Simulation summary

- orthorhombic Pd4Ni2Pt3 in Fmm2: HSE06 hybrid DFT density of electronic states g(E) within roughly 0.4 eV on either side of the Fermi level 0.440 states/eV per atom, spin polarization near the Fermi level -26.56 %, maximum spin magnetic moment on a single atom 1.413 Bohr magnetons
- trigonal CuZnO2 in P3m1, Bi-for-Cu substitution, 25% Bi: GGA-PBEsol density of electronic states g(E) within roughly 0.4 eV on either side of the Fermi level 0.536 states/eV per atom